First-principles data

- Cu<sub>2</sub>BaSe<sub>2</sub> in Pnma: r²SCAN+rVV10 crystal density 6.57 g/cm³, energy above the convex hull of competing phases -6 meV atom⁻¹, cohesive energy 4.23 eV per atom
- W<sub>4</sub>Nb<sub>5</sub> in I4/mmm: r2SCAN crystal density 13.07 g/cm³, energy above the convex hull of competing phases 15 meV atom⁻¹, cohesive energy 7.14 eV per atom, DOS at the Fermi level 0.70 per eV per atom
- IrFeEr in Imma: r2SCAN crystal density 13.62 g/cm³, energy above the convex hull of competing phases 9 meV atom⁻¹, DOS at the Fermi level 0.52 per eV per atom
- Ti<sub>8</sub>CrLa<sub>7</sub>Sb<sub>8</sub>O<sub>48</sub> in P312: r²SCANh crystal density 5.59 g/cm³, energy above the convex hull of competing phases 49 meV atom⁻¹
- CdMg<sub>2</sub>S<sub>3</sub> in Cmc2<sub>1</sub>: r²SCAN+rVV10 crystal density 3.05 g/cm³, energy above the convex hull of competing phases 33 meV atom⁻¹, cohesive energy 3.73 eV per atom
- pyrite copper disulfide: r2SCAN crystal density 4.38 g/cm³, energy above the convex hull of competing phases 10 meV atom⁻¹, cohesive energy 3.45 eV per atom, DOS at the Fermi level 0.48 per eV per atom [observed: density = 4.24 g/cm³ (pyrite type)]
- Mo<sub>4</sub>W in C2/m: r2SCAN crystal density 12.01 g/cm³, energy above the convex hull of competing phases 3 meV atom⁻¹, cohesive energy 6.10 eV per atom, DOS at the Fermi level 0.52 per eV per atom
- Li2ZrN2 in P-3m1: r2SCAN crystal density 4.37 g/cm³, energy above the convex hull of competing phases -113 meV atom⁻¹, cohesive energy 4.99 eV per atom